optPBE-vdW gives cubic W6PtAl (space group No. 200) a formation energy of -0.04 eV/atom. DFT (PBEsol) gives Ta2CO (space group P3m1) a formation energy of -0.81 eV/atom. r2SCAN+SOC predicts that Na2In3Br2Cl3 (space group Cm) has a formation energy of -1.31 eV/atom. r2SCAN+D3(BJ) predicts that monoclinic Pt2Br5ClI2 (space group No. 8) has a formation energy of -0.52 eV/atom. hybrid DFT (HSE06) predicts that cubic Ag3As (space group No. 221) has a formation energy of 0.17 eV/atom. r2SCAN+SOC gives trigonal FrLi3S2 (space group No. 164) a formation energy of -1.17 eV/atom. optB88-vdW predicts that tetragonal RuNiCu (space group No. 107) has a formation energy of 0.18 eV/atom. LAK predicts that rhombohedral GaAl3P3As (space group No. 160) has a formation energy of -0.66 eV/atom. DFT (PBEsol) gives Sc2TeS (space group R-3m) a formation energy of -1.62 eV/atom. DFT (r2SCAN) gives BeCu2GeTeSe3 (space group P1) a formation energy of -0.38 eV/atom. MS-B86bl gives orthorhombic LuScGe2 (space group No. 38) (remark: doubtful: it includes the strain energy of another functional's geometry) a formation energy of -0.85 eV/atom. DFT (PBEsol) predicts that GdAgO2 (space group R-3m) has a formation energy of -2.23 eV/atom. DFT-LDA predicts that orthorhombic MoWNb2S4Se4 (space group No. 25) (remark: doubtful: it includes the strain energy of another functional's geometry) has a formation energy of -0.96 eV/atom. DFT (PBEsol) predicts that orthorhombic NbMoAl (space group No. 74) has a formation energy of -0.15 eV/atom. LDA+SOC gives trigonal TlIrTe2 (space group No. 164) a formation energy of -0.16 eV/atom. optB86b-vdW predicts that rhombohedral MgZr2N (space group No. 160) (remark: doubtful: it includes the strain energy of another functional's geometry) has a formation energy of -0.98 eV/atom. DFT-LDA predicts that hexagonal ZnMoN2 (space group No. 186) (remark: doubtful: it includes the strain energy of another functional's geometry) has a formation energy of -0.66 eV/atom. DFT (r2SCAN) gives orthorhombic Sr2Bi2S7 (space group No. 74) a formation energy of -0.87 eV/atom. PET-OMat-S (machine-learned potential) gives cubic CaLaCuGa (space group No. 216) a formation energy of -0.34 eV/atom. hybrid DFT (HSE06) gives tetragonal Ba2HfSe4 (space group No. 139) a formation energy of -1.96 eV/atom. optPBE-vdW predicts that Ti3SeS5 (space group R3) has a formation energy of -1.43 eV/atom. WC gives tetragonal Co5AlIn2 (space group No. 139) (remark: doubtful: it includes the strain energy of another functional's geometry) a formation energy of 0.05 eV/atom. DFT (r2SCAN) predicts that trigonal CaNi4S2O6 (space group No. 164) has a formation energy of -1.14 eV/atom. r2SCAN-L predicts that Mo3Ru5 (space group P-6m2) (remark: doubtful: it includes the strain energy of another functional's geometry) has a formation energy of 0.07 eV/atom.